Simulation summary

NiAl5 in P2/m, No. 10, (001) facet, 19.4 Å film by DFT-LDA (remark: doubtful: the cells may differ in a second way, such as a distortion that only some of them made, so their differences needn't come from the stated change) => density of states within about 0.2 eV of the Fermi level 0.390 states/eV per atom